We ran PBE+D3(BJ) on In3GaTe2Se2 (space group P3m1) ((0001) plane strained biaxially by +1%) and found that its strain-induced change in total energy is 1.062 meV atom⁻¹ and its half-trace of the in-plane stress tensor (compression negative) is 0.597 GPa.